{"formula": "N on O's site with added F near the interface of amorphous Al2O3 on amorphous InGaZnO4", "case": "2.5 Å into the amorphous InGaZnO4 from interface 1", "xc": "r²SCAN", "remark": "one site in one model; includes a wider rearrangement of the stack; its depth differs with its charge; not checked against measurements", "passivation reaction energy (negative if exothermic) exchanging atoms with F2 molecules (Fermi level at mid-gap of amorphous InGaZnO4) [eV]": -2.71, "passivation reaction energy (negative if exothermic) from HF, releasing 1/2 H2 (Fermi level at mid-gap of amorphous InGaZnO4) [eV]": 0.10}
{"formula": "near-interfacial V_O defect with one F atom added, a-SiO2 on a-InGaZnO4, model #2", "case": "2.1 Å deep in a-InGaZnO4, measured from interface 2", "xc": "HISS", "remark": "one site in one model; a lower structure may be missing; not checked against measurements", "passivation reaction energy (negative if exothermic) exchanging atoms with F2 molecules (Fermi level at mid-gap of amorphous InGaZnO4) [eV]": -2.63, "passivation reaction energy (negative if exothermic) from HF, releasing 1/2 H2 (Fermi level at mid-gap of amorphous InGaZnO4) [eV]": 0.41}